Computed values

We ran PW91 on Cd4SeS2Te in Pm and found that its electron effective mass m* is 0.07 m0.